Simulation summary

## NbW$_{2}$CN$_{2}$ (space group P3m1), at 2 GPa
DFT (r2SCAN) results
density of states within about 0.4 eV of the Fermi level: 0.496 states/eV per atom